Simulation summary

Calculations on the V_Se (q = 0) defect in ZnAlAsSe (No. 160) (Se-rich growth conditions) with r2SCAN+rVV10 yield an energy of formation of 4.11 eV. Calculations on the V_S (q = 0) defect in LaCuTeS (No. 14) (S-rich growth conditions) with r²SCAN yield an energy of formation of 4.07 eV. With r2SCAN+rVV10, we obtain for the V_Se (q = 0) defect in Tl2Cd5Se8 (No. 119) (Se-rich growth conditions) an energy of formation of 1.48 eV. Calculations on the V_Ni (q = 0) defect in MgNiGe2O6 (No. 15) (Ni-rich growth conditions) with r2SCAN+U yield an energy of formation of 5.94 eV. Calculations on the V_N (q = 0) defect in Ca2BN (No. 63) (N-rich growth conditions) with r²SCAN yield an energy of formation of -0.33 eV. Calculations on a neutral N vacancy in Ti8C4N3 (C2/m) (N-rich) with r²SCAN yield an energy of formation of 3.21 eV. Calculations on the V_O (q = 0) defect in In2MoO6 (No. 150) (O-rich growth conditions) with r²SCAN yield an energy of formation of 3.83 eV. Calculations on the V_Zn (q = 0) defect in Ca2AgZn (No. 123) (Zn-rich growth conditions) with r2SCAN+rVV10 yield an energy of formation of 0.70 eV.